DFT results

TiCd$_{2}$ in No. 139, spin-paired calculation | r²SCAN+rVV10 | volume 19 Å³ per atom